Relaxed structures from a DFT study of Ni at the Σ9 (221)[1-10] symmetric tilt grain boundary in bcc Mo

They can include metastable forms and reference structures, such as a clean host or a free molecule. Learned potentials proposed many of the starting structures, and made any amorphous part.

A periodic cell (144 Mo and 1 Ni atoms), relaxed in r2SCAN with the first 21 atoms held:
145
Lattice="6.6838 6.6838 0 -6.6838 6.6838 0 0 0 25.7116" pbc="T T T"
Mo -2.228 5.874 0.525
Mo 2.228 5.874 0.525
Mo 0 12.558 0.525
Mo 0 4.36 0.55
Mo -2.228 11.044 0.55
Mo 2.228 11.044 0.55
Mo -2.228 2.847 0.97
Mo 2.228 2.847 0.97
Mo 0 9.531 0.97
Mo 0 1.44 1.784
Mo -2.228 8.124 1.784
Mo 2.228 8.124 1.784
Mo -2.228 5.255 23.908
Mo 2.228 5.255 23.908
Mo 0 11.939 23.908
Mo -4.456 6.87 24.622
Mo 0 6.87 24.622
Mo 4.456 6.87 24.622
Mo 0 1.664 24.924
Mo -2.228 8.348 24.924
Mo 2.228 8.348 24.924
Mo -4.456 6.604 2.263
Mo 0.001 6.603 2.264
Mo 4.456 6.604 2.262
Mo -2.228 5.035 2.828
Mo 2.228 5.035 2.829
Mo 0 11.718 2.828
Mo -0.002 3.589 3.241
Mo -2.227 10.273 3.236
Mo 2.231 10.273 3.24
Mo -4.457 8.786 3.793
Mo 0.003 8.786 3.792
Mo 4.457 8.786 3.789
Mo -2.228 7.313 4.349
Mo 0 0.63 4.35
Mo 2.229 7.314 4.35
Mo -4.456 5.806 4.858
Mo 0.001 5.808 4.858
Mo 4.457 5.81 4.857
Mo -2.228 4.316 5.373
Mo 2.223 4.313 5.366
Mo 0.004 10.996 5.366
Mo -0.007 2.828 5.901
Mo -2.228 9.511 5.893
Mo 2.237 9.512 5.901
Mo -4.462 8.024 6.417
Mo 0.006 8.024 6.417
Mo 4.456 8.033 6.422
Mo -2.227 6.524 6.948
Mo 2.23 6.534 6.95
Mo -0.001 13.218 6.951
Mo 4.457 5.062 7.441
Mo -4.461 5.042 7.478
Mo 0.008 5.042 7.478
Mo 2.215 3.546 7.979
Mo -2.227 3.559 8.008
Mo 0.014 10.23 7.979
Mo -0.002 2.073 8.515
Mo -2.227 8.747 8.463
Mo 2.23 8.757 8.515
Mo -4.468 7.242 9.044
Mo 0.014 7.241 9.044
Mo 4.456 7.28 9.054
Mo -2.228 5.735 9.546
Mo 2.228 5.786 9.577
Mo 0.001 12.47 9.577
Mo -2.227 11.018 9.947
Mo 0.023 4.296 10.165
Mo 2.207 10.98 10.164
Mo -2.228 2.804 10.622
Mo 2.24 2.801 10.587
Mo -0.013 9.486 10.587
Mo -2.227 7.9 10.925
Mo 0.018 1.397 11.035
Mo 2.212 8.082 11.036
Mo 4.457 6.454 11.747
Mo -4.442 6.439 11.8
Mo -0.012 6.439 11.8
Mo -2.227 4.977 12.07
Mo 2.274 4.978 12.082
Ni -2.227 10.005 12.095
Mo -0.044 11.663 12.082
Mo -0.002 0.818 13.374
Mo -2.229 2.325 13.415
Mo 2.23 7.502 13.374
Mo -2.228 7.597 13.359
Mo 2.224 2.369 13.459
Mo 0.003 9.054 13.46
Mo -0.004 3.859 13.86
Mo 2.228 10.542 13.86
Mo -2.228 10.648 14.288
Mo -2.229 5.295 14.625
Mo 2.198 5.301 14.698
Mo 0.026 11.986 14.699
Mo -4.447 6.804 15.145
Mo -0.009 6.807 15.146
Mo 4.455 6.822 15.168
Mo -0.003 1.667 15.705
Mo -2.229 8.341 15.732
Mo 2.229 8.351 15.705
Mo -2.229 3.124 16.119
Mo 2.192 3.108 16.17
Mo 0.035 9.792 16.17
Mo -4.443 4.595 16.687
Mo -0.014 4.595 16.687
Mo 4.454 4.617 16.775
Mo -2.23 6.064 17.236
Mo 2.217 6.076 17.261
Mo 0.007 12.76 17.261
Mo -4.456 7.566 17.759
Mo -0.002 7.565 17.759
Mo 4.455 7.582 17.768
Mo -0.014 2.372 18.274
Mo -2.229 9.05 18.288
Mo 2.239 9.056 18.275
Mo -2.229 3.861 18.798
Mo 2.217 3.852 18.81
Mo 0.01 10.535 18.811
Mo -4.456 5.335 19.319
Mo -0.004 5.334 19.319
Mo 4.454 5.339 19.329
Mo 0.001 0.144 19.859
Mo -2.229 6.823 19.854
Mo 2.225 6.828 19.858
Mo -4.458 8.305 20.376
Mo 0.002 8.305 20.376
Mo 4.456 8.306 20.381
Mo -0.005 3.114 20.89
Mo -2.229 9.796 20.894
Mo 2.231 9.798 20.891
Mo -2.229 4.587 21.403
Mo 2.226 4.586 21.407
Mo 0 11.27 21.407
Mo -4.456 6.083 21.952
Mo -0.002 6.084 21.952
Mo 4.455 6.085 21.956
Mo 0 0.875 22.46
Mo -2.229 7.558 22.459
Mo 2.226 7.559 22.46
Mo -2.228 2.355 23.03
Mo 2.227 2.353 23.026
Mo 0 9.037 23.025
Mo -0.002 3.834 23.506
Mo -2.229 10.516 23.507
Mo 2.227 10.518 23.506

A periodic cell (143 Mo and 1 Ni atoms), relaxed in r2SCAN with the first 21 atoms held:
144
Lattice="6.6838 6.6838 0 -6.6838 6.6838 0 0 0 25.7116" pbc="T T T"
Mo -2.228 5.874 0.525
Mo 2.228 5.874 0.525
Mo 0 12.558 0.525
Mo 0 4.36 0.55
Mo -2.228 11.044 0.55
Mo 2.228 11.044 0.55
Mo -2.228 2.847 0.97
Mo 2.228 2.847 0.97
Mo 0 9.531 0.97
Mo 0 1.44 1.784
Mo -2.228 8.124 1.784
Mo 2.228 8.124 1.784
Mo -2.228 5.255 23.908
Mo 2.228 5.255 23.908
Mo 0 11.939 23.908
Mo -4.456 6.87 24.622
Mo 0 6.87 24.622
Mo 4.456 6.87 24.622
Mo 0 1.664 24.924
Mo -2.228 8.348 24.924
Mo 2.228 8.348 24.924
Mo -4.455 6.615 2.287
Mo 0 6.615 2.285
Mo 4.456 6.614 2.286
Mo -2.228 5.052 2.845
Mo 2.228 5.051 2.844
Mo 0 11.735 2.845
Mo -0.001 3.602 3.257
Mo -2.227 10.285 3.256
Mo 2.228 10.286 3.255
Mo -4.456 8.804 3.816
Mo 0 8.806 3.818
Mo 4.456 8.806 3.817
Mo -0.001 0.652 4.378
Mo -2.227 7.337 4.377
Mo 2.228 7.339 4.378
Mo -4.456 5.834 4.891
Mo 0.001 5.835 4.889
Mo 4.455 5.835 4.89
Mo -2.23 4.343 5.403
Mo 2.228 4.345 5.402
Mo 0.001 11.027 5.403
Mo -0.001 2.862 5.934
Mo -2.227 9.546 5.934
Mo 2.229 9.541 5.942
Mo -4.456 8.064 6.455
Mo 0 8.061 6.457
Mo 4.455 8.061 6.457
Mo -2.224 6.57 6.99
Mo 2.228 6.572 6.996
Mo -0.003 13.255 6.99
Mo -4.455 5.092 7.521
Mo 0.001 5.09 7.516
Mo 4.456 5.09 7.516
Mo -2.232 3.596 8.04
Mo 2.228 3.601 8.036
Mo 0.004 10.279 8.04
Mo -0.006 2.122 8.549
Mo -2.222 8.806 8.549
Mo 2.228 8.809 8.557
Mo -4.455 7.305 9.09
Mo 0.008 7.309 9.105
Mo 4.449 7.309 9.105
Mo -2.214 5.829 9.614
Mo 2.228 5.842 9.615
Mo -0.014 12.513 9.613
Mo 0.003 4.358 10.181
Mo -2.229 11.042 10.18
Mo 2.228 11.037 10.184
Mo 2.228 2.862 10.646
Mo -2.25 2.856 10.681
Mo 0.02 9.539 10.681
Mo 0.001 1.447 11.056
Mo -2.226 8.129 11.057
Mo 2.23 8.096 11.125
Mo -4.456 6.515 11.752
Mo 0.077 6.531 11.828
Mo 4.379 6.534 11.828
Mo -2.205 5.049 12.086
Mo 2.23 5.04 12.1
Mo -0.021 11.732 12.085
Mo -0.01 0.791 13.378
Mo -2.218 2.289 13.405
Mo 2.228 2.315 13.405
Ni 2.228 7.415 13.391
Mo -2.219 7.475 13.379
Mo -0.01 8.974 13.404
Mo 0.003 3.826 13.785
Mo 2.227 10.405 13.783
Mo -2.233 10.509 13.786
Mo -2.231 5.216 14.646
Mo 2.226 5.236 14.621
Mo -0.001 11.901 14.645
Mo -4.456 6.732 15.115
Mo 0.063 6.756 15.074
Mo 4.391 6.755 15.075
Mo 2.226 8.303 15.623
Mo 0 1.616 15.688
Mo -2.231 8.301 15.689
Mo -2.239 3.054 16.089
Mo 2.226 3.062 16.101
Mo 0.009 9.739 16.089
Mo -4.458 4.546 16.639
Mo -0.002 4.554 16.638
Mo 4.455 4.554 16.638
Mo -2.218 6.022 17.202
Mo 2.225 6.029 17.202
Mo -0.013 12.706 17.201
Mo -4.457 7.518 17.718
Mo 0.009 7.524 17.704
Mo 4.445 7.523 17.704
Mo -0.003 2.334 18.235
Mo -2.229 9.018 18.235
Mo 2.226 9.017 18.239
Mo -2.232 3.816 18.76
Mo 2.227 3.819 18.756
Mo 0.001 10.5 18.761
Mo -4.457 5.303 19.279
Mo -0.003 5.302 19.285
Mo 4.455 5.303 19.284
Mo -0.006 0.111 19.818
Mo -2.224 6.795 19.819
Mo 2.227 6.793 19.817
Mo -4.456 8.276 20.346
Mo -0.001 8.277 20.344
Mo 4.457 8.277 20.344
Mo 0.001 3.09 20.859
Mo -2.231 9.774 20.859
Mo 2.227 9.769 20.858
Mo -2.23 4.565 21.381
Mo 2.227 4.566 21.38
Mo 0.001 11.248 21.381
Mo -4.457 6.063 21.924
Mo 0 6.064 21.928
Mo 4.455 6.064 21.928
Mo -0.001 0.857 22.442
Mo -2.229 7.541 22.442
Mo 2.227 7.543 22.439
Mo -2.228 2.339 23
Mo 2.227 2.338 23.004
Mo -0.001 9.023 23.001
Mo -0.002 3.826 23.489
Mo -2.229 10.51 23.489
Mo 2.227 10.509 23.489

A periodic cell (143 Mo and 1 Ni atoms), relaxed in r2SCAN with the first 21 atoms held:
144
Lattice="6.6838 6.6838 0 -6.6838 6.6838 0 0 0 25.7116" pbc="T T T"
Mo -2.228 5.874 0.525
Mo 2.228 5.874 0.525
Mo 0 12.558 0.525
Mo 0 4.36 0.55
Mo -2.228 11.044 0.55
Mo 2.228 11.044 0.55
Mo -2.228 2.847 0.97
Mo 2.228 2.847 0.97
Mo 0 9.531 0.97
Mo 0 1.44 1.784
Mo -2.228 8.124 1.784
Mo 2.228 8.124 1.784
Mo -2.228 5.255 23.908
Mo 2.228 5.255 23.908
Mo 0 11.939 23.908
Mo -4.456 6.87 24.622
Mo 0 6.87 24.622
Mo 4.456 6.87 24.622
Mo 0 1.664 24.924
Mo -2.228 8.348 24.924
Mo 2.228 8.348 24.924
Mo -4.455 6.589 2.286
Mo 0 6.59 2.28
Mo 4.456 6.589 2.281
Mo -2.229 5.019 2.841
Mo 2.227 5.015 2.839
Mo 0.001 11.703 2.84
Mo -0.002 3.57 3.263
Mo -2.227 10.253 3.263
Mo 2.227 10.253 3.26
Mo -4.456 8.759 3.817
Mo -0.001 8.762 3.817
Mo 4.458 8.762 3.816
Mo -0.002 0.6 4.378
Mo -2.227 7.284 4.378
Mo 2.227 7.284 4.376
Mo -4.457 5.779 4.894
Mo -0.001 5.776 4.889
Mo 4.457 5.776 4.889
Mo -2.235 4.279 5.399
Mo 2.227 4.279 5.399
Mo 0.004 10.963 5.4
Mo -0.002 2.789 5.936
Mo -2.227 9.473 5.937
Mo 2.228 9.476 5.924
Mo -4.458 7.983 6.459
Mo 0 7.982 6.455
Mo 4.454 7.982 6.455
Mo -2.221 6.48 6.999
Mo 2.227 6.481 6.985
Mo -0.009 13.165 6.999
Mo -4.456 5.003 7.526
Mo -0.013 4.994 7.512
Mo 4.469 4.994 7.512
Mo 2.228 3.487 8.031
Mo -2.24 3.491 8.058
Mo 0.01 10.175 8.058
Mo -0.026 2.019 8.539
Mo -2.205 8.704 8.539
Mo 2.227 8.718 8.501
Mo -4.457 7.181 9.108
Mo 0.041 7.191 9.123
Mo 4.412 7.191 9.123
Mo -2.218 5.718 9.622
Mo 2.227 5.665 9.562
Mo -0.012 12.402 9.622
Mo -0.021 4.223 10.21
Mo -2.207 10.907 10.211
Mo 2.227 10.892 10.209
Mo 2.226 2.728 10.611
Mo -2.31 2.69 10.709
Mo 0.078 9.373 10.709
Ni 2.226 7.762 10.764
Mo -0.027 1.354 10.999
Mo -2.205 8.039 10.999
Mo -4.453 6.411 11.871
Mo 2.229 4.906 12.002
Mo -2.225 4.929 12.073
Mo 0.051 6.372 12.129
Mo 4.409 6.373 12.127
Mo 0.001 11.615 12.073
Mo 2.232 7.806 13.09
Mo -0.004 0.902 13.34
Mo -2.213 7.586 13.339
Mo 2.232 2.423 13.426
Mo -2.204 2.478 13.499
Mo -0.016 9.164 13.499
Mo 2.231 10.66 13.847
Mo 0.015 3.943 13.858
Mo -2.239 10.627 13.857
Mo 2.231 5.454 14.511
Mo -2.214 5.39 14.621
Mo -0.01 12.074 14.621
Mo -4.452 6.856 15.13
Mo 0.031 6.874 15.097
Mo 4.43 6.874 15.097
Mo 2.23 8.396 15.61
Mo 0.014 1.721 15.683
Mo -2.238 8.406 15.681
Mo -2.228 3.179 16.101
Mo 2.23 3.189 16.075
Mo 0.005 9.862 16.101
Mo 0.019 4.662 16.637
Mo 4.441 4.662 16.637
Mo -4.454 4.651 16.656
Mo -2.218 6.124 17.209
Mo 2.229 6.128 17.18
Mo -0.007 12.808 17.209
Mo -4.454 7.613 17.729
Mo 0.008 7.619 17.71
Mo 4.45 7.62 17.71
Mo 0.004 2.421 18.237
Mo -2.229 9.105 18.237
Mo 2.229 9.097 18.226
Mo -2.223 3.897 18.765
Mo 2.23 3.899 18.762
Mo -0.002 10.581 18.765
Mo -4.456 5.374 19.287
Mo 0.005 5.376 19.282
Mo 4.451 5.376 19.282
Mo -0.002 0.177 19.824
Mo -2.224 6.86 19.824
Mo 2.229 6.86 19.816
Mo -4.455 8.336 20.35
Mo 0.002 8.334 20.345
Mo 4.457 8.335 20.345
Mo 0.001 3.14 20.864
Mo -2.228 9.824 20.864
Mo 2.228 9.823 20.861
Mo -2.227 4.61 21.378
Mo 2.228 4.612 21.379
Mo -0.001 11.294 21.378
Mo -4.457 6.1 21.929
Mo 0.001 6.1 21.93
Mo 4.455 6.101 21.93
Mo 0 0.888 22.445
Mo -2.227 7.572 22.444
Mo 2.228 7.574 22.443
Mo -2.228 2.363 23.004
Mo 2.228 2.363 23.005
Mo 0.001 9.048 23.005
Mo -0.001 3.842 23.488
Mo -2.229 10.526 23.488
Mo 2.228 10.525 23.487

A periodic cell (143 Mo and 1 Ni atoms), relaxed in r2SCAN with the first 21 atoms held:
144
Lattice="6.6838 6.6838 0 -6.6838 6.6838 0 0 0 25.7116" pbc="T T T"
Mo -2.228 5.874 0.525
Mo 2.228 5.874 0.525
Mo 0 12.558 0.525
Mo 0 4.36 0.55
Mo -2.228 11.044 0.55
Mo 2.228 11.044 0.55
Mo -2.228 2.847 0.97
Mo 2.228 2.847 0.97
Mo 0 9.531 0.97
Mo 0 1.44 1.784
Mo -2.228 8.124 1.784
Mo 2.228 8.124 1.784
Mo -2.228 5.255 23.908
Mo 2.228 5.255 23.908
Mo 0 11.939 23.908
Mo -4.456 6.87 24.622
Mo 0 6.87 24.622
Mo 4.456 6.87 24.622
Mo 0 1.664 24.924
Mo -2.228 8.348 24.924
Mo 2.228 8.348 24.924
Mo -4.455 6.613 2.287
Mo 0 6.614 2.287
Mo 4.455 6.614 2.288
Mo -2.228 5.05 2.846
Mo 2.229 5.051 2.846
Mo 0 11.735 2.847
Mo 0.001 3.6 3.26
Mo -2.226 10.285 3.257
Mo 2.227 10.284 3.257
Mo -4.456 8.805 3.816
Mo 0 8.804 3.817
Mo 4.456 8.804 3.816
Mo 0 0.651 4.377
Mo -2.229 7.336 4.379
Mo 2.228 7.335 4.379
Mo -4.456 5.834 4.892
Mo 0 5.832 4.89
Mo 4.458 5.834 4.891
Mo -2.233 4.341 5.405
Mo 2.232 4.341 5.405
Mo 0 11.023 5.406
Mo 0 2.859 5.936
Mo -2.228 9.542 5.937
Mo 2.229 9.542 5.936
Mo -4.458 8.059 6.458
Mo 0 8.057 6.459
Mo 4.457 8.059 6.459
Mo -2.233 6.566 6.994
Mo 2.234 6.566 6.993
Mo 0 13.251 6.992
Mo -4.469 5.085 7.527
Mo 0.001 5.083 7.515
Mo 4.472 5.086 7.528
Mo -2.243 3.595 8.045
Mo 2.243 3.594 8.044
Mo 0 10.278 8.046
Mo 0 2.12 8.542
Mo -2.229 8.798 8.548
Mo 2.229 8.798 8.548
Mo -4.464 7.293 9.117
Mo 0.001 7.283 9.082
Mo 4.464 7.293 9.116
Mo -2.248 5.816 9.61
Mo 2.248 5.815 9.611
Mo 0.001 12.516 9.652
Mo 0.001 4.346 10.178
Mo -2.17 11.032 10.224
Mo 2.169 11.033 10.225
Mo -2.247 2.858 10.656
Mo 2.248 2.857 10.657
Mo 0 9.528 10.651
Mo 0.001 1.49 11.031
Mo -2.213 8.122 11.053
Mo 2.216 8.124 11.054
Mo 0 6.498 11.761
Mo -4.484 6.448 11.86
Mo 4.487 6.452 11.856
Mo -2.243 5.031 12.08
Mo 2.245 5.032 12.081
Ni -0.002 11.549 12.095
Mo 0 0.755 13.29
Mo 0 8.99 13.35
Mo -2.23 2.316 13.399
Mo 2.228 2.317 13.4
Mo -2.232 7.467 13.372
Mo 2.232 7.466 13.372
Mo -2.203 10.506 13.725
Mo 2.201 10.506 13.726
Mo -0.001 3.81 13.783
Mo -0.001 11.901 14.542
Mo -2.236 5.222 14.641
Mo 2.235 5.222 14.642
Mo -4.464 6.724 15.114
Mo -0.001 6.749 15.119
Mo 4.464 6.725 15.113
Mo -0.001 1.599 15.629
Mo -2.226 8.31 15.677
Mo 2.224 8.31 15.677
Mo -2.23 3.058 16.077
Mo 2.229 3.058 16.078
Mo -0.001 9.771 16.067
Mo -4.469 4.548 16.631
Mo 0 4.537 16.639
Mo 4.468 4.549 16.631
Mo -2.228 6.017 17.208
Mo 2.225 6.017 17.208
Mo -0.002 12.716 17.203
Mo -4.461 7.521 17.708
Mo 0 7.521 17.715
Mo 4.46 7.521 17.708
Mo -0.002 2.332 18.223
Mo -2.227 9.015 18.229
Mo 2.225 9.016 18.229
Mo -2.231 3.814 18.758
Mo 2.229 3.813 18.758
Mo -0.001 10.502 18.754
Mo -4.458 5.301 19.282
Mo -0.002 5.299 19.283
Mo 4.455 5.3 19.283
Mo -0.001 0.106 19.814
Mo -2.23 6.793 19.818
Mo 2.229 6.793 19.818
Mo -4.455 8.276 20.342
Mo 0 8.276 20.342
Mo 4.456 8.276 20.342
Mo -0.001 3.084 20.854
Mo -2.228 9.771 20.857
Mo 2.226 9.771 20.857
Mo -2.229 4.563 21.38
Mo 2.227 4.563 21.38
Mo -0.001 11.248 21.38
Mo -4.457 6.063 21.925
Mo -0.001 6.061 21.925
Mo 4.455 6.062 21.925
Mo -0.001 0.858 22.441
Mo -2.229 7.541 22.441
Mo 2.227 7.541 22.44
Mo -2.229 2.338 22.999
Mo 2.228 2.338 23
Mo -0.001 9.021 23.001
Mo -0.001 3.825 23.489
Mo -2.229 10.509 23.488
Mo 2.227 10.509 23.489

A periodic cell (144 Mo and 1 Ni atoms), relaxed in r2SCAN with the first 21 atoms held:
145
Lattice="6.6838 6.6838 0 -6.6838 6.6838 0 0 0 25.7116" pbc="T T T"
Mo -2.228 5.874 0.525
Mo 2.228 5.874 0.525
Mo 0 12.558 0.525
Mo 0 4.36 0.55
Mo -2.228 11.044 0.55
Mo 2.228 11.044 0.55
Mo -2.228 2.847 0.97
Mo 2.228 2.847 0.97
Mo 0 9.531 0.97
Mo 0 1.44 1.784
Mo -2.228 8.124 1.784
Mo 2.228 8.124 1.784
Mo -2.228 5.255 23.908
Mo 2.228 5.255 23.908
Mo 0 11.939 23.908
Mo -4.456 6.87 24.622
Mo 0 6.87 24.622
Mo 4.456 6.87 24.622
Mo 0 1.664 24.924
Mo -2.228 8.348 24.924
Mo 2.228 8.348 24.924
Mo -4.457 6.627 2.266
Mo 0 6.628 2.265
Mo 4.456 6.627 2.268
Mo -2.228 5.067 2.831
Mo 2.226 5.067 2.832
Mo -0.001 11.75 2.832
Mo 0 3.62 3.233
Mo -2.227 10.305 3.235
Mo 2.226 10.305 3.235
Mo -4.453 8.83 3.789
Mo 0 8.831 3.785
Mo 4.453 8.83 3.788
Mo -0.001 0.682 4.35
Mo -2.23 7.366 4.348
Mo 2.23 7.366 4.349
Mo -4.456 5.865 4.854
Mo -0.001 5.869 4.851
Mo 4.456 5.865 4.854
Mo -2.232 4.378 5.365
Mo 2.231 4.377 5.365
Mo 0 11.066 5.373
Mo 0 2.897 5.887
Mo -2.222 9.585 5.896
Mo 2.221 9.585 5.896
Mo -4.455 8.103 6.417
Mo -0.001 8.107 6.41
Mo 4.453 8.103 6.417
Mo -2.232 6.621 6.941
Mo 2.232 6.622 6.941
Mo 0 13.297 6.945
Mo -4.453 5.134 7.473
Mo 0.001 5.144 7.453
Mo 4.454 5.134 7.472
Mo -2.235 3.647 7.973
Mo 2.233 3.647 7.973
Mo 0 10.343 7.994
Mo -0.001 2.171 8.493
Mo -2.214 8.858 8.508
Mo 2.213 8.859 8.508
Mo -4.465 7.37 9.04
Mo 0 7.389 9.025
Mo 4.465 7.37 9.039
Mo -2.239 5.9 9.543
Mo 2.238 5.902 9.544
Mo 0 12.56 9.561
Mo 0 4.437 9.988
Mo -2.22 11.092 10.113
Mo 2.218 11.092 10.114
Mo -2.268 2.924 10.59
Mo 2.266 2.924 10.589
Mo -0.001 9.624 10.645
Mo 0.001 1.488 11.041
Mo -2.244 8.198 11.057
Mo 2.245 8.198 11.057
Mo -4.484 6.603 11.699
Mo 4.483 6.605 11.698
Mo 0.001 6.659 11.656
Mo -2.253 5.137 12.032
Mo 2.253 5.136 12.032
Mo -0.001 11.803 12.07
Mo -0.001 3.818 12.448
Mo -2.227 2.302 13.342
Mo 2.228 2.304 13.343
Mo 0 0.854 13.449
Mo -2.219 7.439 13.392
Mo 2.22 7.437 13.392
Mo 0.002 8.982 13.412
Mo -2.233 10.48 13.832
Mo 2.233 10.482 13.833
Mo 0.001 11.86 14.649
Ni 0.003 3.514 14.683
Mo -2.189 5.141 14.669
Mo 2.191 5.141 14.672
Mo -4.442 6.689 15.12
Mo 0 6.661 15.135
Mo 4.444 6.688 15.122
Mo -2.227 8.256 15.708
Mo 2.228 8.256 15.708
Mo -0.001 1.438 15.841
Mo 0 9.698 16.119
Mo -2.229 3.004 16.177
Mo 2.231 3.003 16.177
Mo -4.443 4.497 16.659
Mo 4.444 4.496 16.66
Mo 0 4.53 16.842
Mo -2.23 5.979 17.24
Mo 2.228 5.979 17.241
Mo 0 12.625 17.256
Mo -4.434 7.464 17.77
Mo 0 7.498 17.753
Mo 4.434 7.465 17.771
Mo 0 2.282 18.319
Mo -2.222 8.973 18.267
Mo 2.221 8.973 18.266
Mo -2.246 3.773 18.816
Mo 2.247 3.773 18.816
Mo 0 10.463 18.787
Mo -4.456 5.261 19.316
Mo -0.001 5.28 19.35
Mo 4.454 5.261 19.316
Mo 0 0.07 19.86
Mo -2.224 6.763 19.858
Mo 2.224 6.763 19.859
Mo -4.448 8.247 20.378
Mo 4.449 8.247 20.377
Mo 0.001 8.252 20.372
Mo 0 3.061 20.896
Mo -2.222 9.746 20.891
Mo 2.221 9.745 20.89
Mo -2.232 4.541 21.409
Mo 2.232 4.541 21.408
Mo 0 11.223 21.404
Mo -4.456 6.045 21.95
Mo 0 6.047 21.953
Mo 4.455 6.046 21.95
Mo 0 0.843 22.457
Mo -2.228 7.529 22.457
Mo 2.226 7.529 22.456
Mo -2.229 2.33 23.027
Mo 2.228 2.33 23.025
Mo -0.001 9.014 23.029
Mo -0.001 3.817 23.51
Mo -2.228 10.502 23.507
Mo 2.225 10.502 23.506

A periodic cell (143 Mo and 1 Ni atoms), relaxed in r2SCAN with the first 21 atoms held:
144
Lattice="6.6838 6.6838 0 -6.6838 6.6838 0 0 0 25.7116" pbc="T T T"
Mo -2.228 5.874 0.525
Mo 2.228 5.874 0.525
Mo 0 12.558 0.525
Mo 0 4.36 0.55
Mo -2.228 11.044 0.55
Mo 2.228 11.044 0.55
Mo -2.228 2.847 0.97
Mo 2.228 2.847 0.97
Mo 0 9.531 0.97
Mo 0 1.44 1.784
Mo -2.228 8.124 1.784
Mo 2.228 8.124 1.784
Mo -2.228 5.255 23.908
Mo 2.228 5.255 23.908
Mo 0 11.939 23.908
Mo -4.456 6.87 24.622
Mo 0 6.87 24.622
Mo 4.456 6.87 24.622
Mo 0 1.664 24.924
Mo -2.228 8.348 24.924
Mo 2.228 8.348 24.924
Mo -4.457 6.628 2.289
Mo -0.001 6.63 2.289
Mo 4.455 6.63 2.288
Mo -2.23 5.07 2.85
Mo 2.229 5.072 2.851
Mo 0 11.755 2.851
Mo 0.001 3.621 3.254
Mo -2.228 10.305 3.255
Mo 2.229 10.304 3.256
Mo -4.457 8.832 3.817
Mo 0 8.831 3.819
Mo 4.457 8.831 3.817
Mo -0.001 0.688 4.378
Mo -2.229 7.37 4.378
Mo 2.227 7.369 4.377
Mo -4.457 5.87 4.894
Mo 0 5.867 4.892
Mo 4.457 5.87 4.894
Mo -2.227 4.382 5.405
Mo 2.226 4.382 5.405
Mo -0.001 11.065 5.404
Mo -0.001 2.9 5.943
Mo -2.229 9.587 5.938
Mo 2.228 9.588 5.938
Mo -4.455 8.111 6.463
Mo -0.001 8.109 6.463
Mo 4.452 8.111 6.463
Mo -2.229 6.621 6.99
Mo 2.228 6.621 6.99
Mo -0.001 13.305 6.998
Mo -4.461 5.139 7.518
Mo 0 5.137 7.517
Mo 4.462 5.14 7.519
Mo -2.232 3.653 8.046
Mo 2.231 3.654 8.046
Mo -0.001 10.344 8.048
Mo -0.001 2.183 8.581
Mo -2.227 8.868 8.574
Mo 2.225 8.867 8.574
Mo -4.458 7.374 9.094
Mo -0.001 7.373 9.093
Mo 4.457 7.373 9.094
Mo -2.227 5.878 9.598
Mo 2.226 5.877 9.598
Mo 0 12.586 9.619
Mo -0.002 4.405 10.183
Mo -2.211 11.103 10.175
Mo 2.21 11.104 10.173
Mo -2.231 2.935 10.717
Mo 2.227 2.935 10.718
Mo -0.001 9.659 10.738
Mo -2.217 8.192 11.098
Mo 2.216 8.192 11.098
Mo -0.001 1.492 11.156
Mo -4.456 6.617 11.705
Mo -0.001 6.619 11.718
Mo 4.453 6.617 11.705
Mo -2.244 5.116 12.112
Mo 2.24 5.117 12.113
Mo -0.001 11.812 12.254
Mo -2.207 10.462 13.129
Mo 2.204 10.463 13.131
Mo -2.227 2.282 13.411
Mo 2.227 2.28 13.41
Mo -2.235 7.434 13.423
Mo 2.232 7.435 13.422
Mo -0.001 8.965 13.446
Mo -0.002 0.691 13.507
Mo 0.001 3.764 13.718
Mo -2.238 5.133 14.675
Mo 2.242 5.133 14.675
Ni 0.002 11.607 14.717
Mo -4.51 6.581 14.997
Mo 4.509 6.578 14.994
Mo 0.001 6.641 15.098
Mo 0 1.611 15.727
Mo -2.228 8.242 15.721
Mo 2.228 8.241 15.72
Mo -2.245 2.991 16.103
Mo 2.245 2.991 16.105
Mo 0 9.632 16.131
Mo 0.001 4.494 16.639
Mo -2.174 11.159 16.578
Mo 2.176 11.158 16.579
Mo -2.252 5.96 17.192
Mo 2.252 5.96 17.191
Mo 0 12.652 17.155
Mo 0 7.445 17.725
Mo -4.468 7.451 17.689
Mo 4.469 7.451 17.688
Mo 0 2.282 18.239
Mo -2.233 8.957 18.244
Mo 2.233 8.957 18.244
Mo 0.001 10.448 18.749
Mo -2.239 3.763 18.752
Mo 2.24 3.763 18.752
Mo -4.468 5.255 19.268
Mo 0 5.255 19.28
Mo 4.467 5.255 19.268
Mo 0 0.061 19.815
Mo -2.235 6.747 19.813
Mo 2.235 6.748 19.813
Mo -4.46 8.236 20.339
Mo 0.001 8.235 20.341
Mo 4.461 8.236 20.34
Mo 0 3.053 20.855
Mo -2.228 9.737 20.854
Mo 2.227 9.738 20.853
Mo -2.233 4.532 21.374
Mo 2.233 4.532 21.375
Mo 0 11.217 21.373
Mo -4.457 6.039 21.924
Mo 0 6.036 21.924
Mo 4.457 6.038 21.923
Mo 0 0.837 22.436
Mo -2.229 7.519 22.433
Mo 2.229 7.52 22.434
Mo -2.229 2.323 23
Mo 2.228 2.323 23.001
Mo 0 9.005 23
Mo -0.001 3.815 23.484
Mo -2.227 10.498 23.486
Mo 2.225 10.498 23.487
